Simulation summary

## hydroxylated monoclinic ZrO2(-111), with 4.5 bridging OH per nm², surface Zr atom (bonded to 6 O, and to O of the adsorbate; 1.3 Å below the adsorbate-free surface's top heavy atom) beside intact adsorbed H2O, coverage 0.75 per nm²
r2SCAN ΔSCF on r2SCAN+rVV10 geometries results
remark: its lab check passed, but had no case like this; its calibration, in a metal, may not carry over; a bond of the surface opens; less sure for a transition metal in a compound
core-level Zr 3d5/2 binding energy (from the vacuum level of the adsorbate-free surface, calibrated to one measured line): 186.43 eV

## bare (0001) β-Si₃N₄, Zr atom (bonded to 4 N, and to 3 N of the surface) of intact adsorbed Zr(NMe2)4, surface concentration Γ = 0.67 nm⁻²
PBEsol ΔSCF on r2SCAN+rVV10 geometries results
remark: its lab check passed, but had no case like this; the surface is metastable, as it has a lower form; partly dissociated, with a bond stretched by over 18%; its calibration, in a metal, may not carry over; less sure for a transition metal in a compound
core-level Zr 3d5/2 binding energy (from the vacuum level of the adsorbate-free surface, calibrated to one measured line): 186.72 eV

## 2×1-reconstructed Si(100) slab with both atoms of every dimer singly F-terminated, Zr atom (bonded to 3 N and 5 C, and to F of the surface) of intact adsorbed ZrCp(NMe2)3, surface concentration Γ = 0.85 nm⁻²
PBEsol ΔSCF on r2SCAN+rVV10 geometries results
remark: its lab check passed, but had no case like this; its calibration, in a metal, may not carry over; at best metastable, as a reacted form is lower; less sure for a transition metal in a compound
core-level Zr 3d5/2 binding energy (from the vacuum level of the adsorbate-free surface, calibrated to one measured line): 186.46 eV